DFT results

Within DFT-r2SCAN, InP (P63mc) (wurtzite structure, in shear on (10-10) along [-12-10], other stresses relaxed) (remark: on a k-mesh that may miss the band edges) is found to have a calculated energy gap Eg at a shearing strain of 17.5% of 0.59 eV, a calculated energy gap Eg at a shearing strain of 21% of 0.38 eV, a calculated energy gap Eg at a shearing strain of 24.5% of 0.19 eV, a calculated energy gap Eg at a shearing strain of 28% of 0.00 eV, a calculated energy gap Eg at a shearing strain of 31.5% of 0.00 eV and a calculated energy gap Eg at a shearing strain of 35% of 0.00 eV.

Within r2SCAN molecular dynamics, one impact of a neutral 5 eV Cl atom on rearranged form of amorphous Si3N4 with NH2 and NH (incident along the normal, aimed at a point 0.1 Å from the highest Si atom, on a line that passes 0.60 Å from H 0.7 Å above the top and 0.66 Å from N at the top, slab at 0 K, at the moment of the greatest force on the projectile) (remark: the total energy wasn't well conserved; one trajectory, not a mean; a learned potential made the glass) is found to have a kinetic energy carried by the projectile of 0.35 eV.

A substitutional Os dopant in diamond (C) (charge +1, spin 1/2, about D2d symmetry, nucleus: C with 4 C at 1.52 to 1.56 Å, 2.58 Å from the atom with the most spin, mean of 4 alike) was studied in PBEsol on HSE06 geometries (remark: not a gapped ground state in this method), where its A_iso(¹³C) equals 27.0 MHz, its axial component b of the carbon-13 hyperfine tensor (A∥ = a + 2b) equals 3.02 MHz and its N↑ − N↓ in the atom's Voronoi cell equals 0.024 electrons.

Within DFT-r2SCAN, antipolar orthorhombic (Pbca) HfO2 doped with 18.8 cat.% Tb, charge-compensated by oxygen vacancies on 4.69% of the O sites (stress-free, one quasi-random Hf26Tb6O61 cell) (remark: not checked against measurements; the polar phase is strongly distorted; a more distorted form of the stress-free antipolar phase is lower) is found to have a relative energy (polar Pca2_1 phase = 0) of 33.6 meV per formula unit.